Relaxed structures from a DFT study of the reaction SiH3N(CH3)2* → N(CH3)2* + SiH3* on Si-terminated NiSi2(111) precovered with 8.7 Cl per nm²

They can include metastable forms and reference structures, such as a clean host or a free molecule. Learned potentials proposed many of the starting structures, and made any amorphous part.

A slab (Cl10Ni36Si72), relaxed in rev-vdW-DF2 with the first 54 atoms held:
118
Lattice="11.5344 0 0 -5.7672 9.9891 0 0 0 30" pbc="T T F"
Si 0 2.22 6
Si 3.845 2.22 6
Si 7.69 2.22 6
Si -1.922 5.55 6
Si 1.922 5.55 6
Si 5.767 5.55 6
Si -3.845 8.879 6
Si 0 8.879 6
Si 3.845 8.879 6
Ni 1.922 1.11 6.785
Ni 5.767 1.11 6.785
Ni 9.612 1.11 6.785
Ni 0 4.44 6.785
Ni 3.845 4.44 6.785
Ni 7.69 4.44 6.785
Ni -1.922 7.769 6.785
Ni 1.922 7.769 6.785
Ni 5.767 7.769 6.785
Si 0 0 7.57
Si 3.845 0 7.57
Si 7.69 0 7.57
Si -1.922 3.33 7.57
Si 1.922 3.33 7.57
Si 5.767 3.33 7.57
Si -3.845 6.659 7.57
Si 0 6.659 7.57
Si 3.845 6.659 7.57
Si 1.922 1.11 9.139
Si 5.767 1.11 9.139
Si 9.612 1.11 9.139
Si 0 4.44 9.139
Si 3.845 4.44 9.139
Si 7.69 4.44 9.139
Si -1.922 7.769 9.139
Si 1.922 7.769 9.139
Si 5.767 7.769 9.139
Ni 0 0 9.924
Ni 3.845 0 9.924
Ni 7.69 0 9.924
Ni -1.922 3.33 9.924
Ni 1.922 3.33 9.924
Ni 5.767 3.33 9.924
Ni -3.845 6.659 9.924
Ni 0 6.659 9.924
Ni 3.845 6.659 9.924
Si 0 2.22 10.709
Si 3.845 2.22 10.709
Si 7.69 2.22 10.709
Si -1.922 5.55 10.709
Si 1.922 5.55 10.709
Si 5.767 5.55 10.709
Si -3.845 8.879 10.709
Si 0 8.879 10.709
Si 3.845 8.879 10.709
Si -1.893 3.309 12.292
Si 1.947 3.313 12.315
Si 5.787 3.309 12.292
Si -3.821 6.644 12.299
Si 0.029 6.655 12.297
Si 3.867 6.653 12.295
Si -5.744 9.963 12.299
Si -1.895 9.965 12.301
Si 1.946 9.977 12.278
Ni 0.017 2.185 13.044
Ni 3.88 2.185 13.044
Ni 7.716 2.207 12.989
Ni -1.894 5.538 13.032
Ni 5.792 5.537 13.032
Ni -3.818 8.852 13.036
Ni 0.041 8.871 13.04
Ni 3.856 8.87 13.035
Ni 1.948 5.562 13.06
Si 1.948 1.079 13.833
Si 0.022 4.414 13.785
Si 3.875 4.414 13.788
Si 7.716 4.415 13.825
Si -1.877 7.765 13.823
Si 5.772 7.765 13.824
Si 5.814 1.089 13.889
Si 9.62 1.087 13.886
Si 1.952 7.774 13.924
Si 7.731 2.212 15.363
Si 0.014 2.127 15.526
Si 3.918 2.13 15.528
Si -1.888 5.49 15.489
Si 1.968 5.465 15.526
Si 5.821 5.49 15.487
Si -3.8 8.815 15.524
Si 0.081 8.862 15.492
Si 3.85 8.858 15.487
Ni 0.036 4.347 16.016
Ni 3.9 4.349 16.019
Ni 1.967 1.036 16.078
Ni 7.734 4.387 16.086
Ni -1.862 7.727 16.059
Ni 5.797 7.727 16.058
Ni 5.887 1.088 16.176
Ni 9.581 1.085 16.173
Ni 1.97 7.635 16.202
Si 1.967 3.249 16.916
Si -0.028 6.521 16.92
Si 3.969 6.52 16.93
Si -1.884 3.301 16.988
Si 5.815 3.306 16.997
Si -3.803 6.611 16.962
Si -1.848 9.939 16.99
Si 5.778 9.936 16.991
Si 7.735 0.677 17.589
Cl 1.967 8.625 18.261
Cl 1.966 3.305 18.982
Cl -1.568 3.514 19.018
Cl 5.506 3.518 19.029
Cl -0.118 6.438 18.99
Cl 4.055 6.442 19
Cl -3.798 6.659 19.031
Cl -1.845 9.916 19.064
Cl 5.775 9.917 19.064
Cl 7.736 1.34 19.56
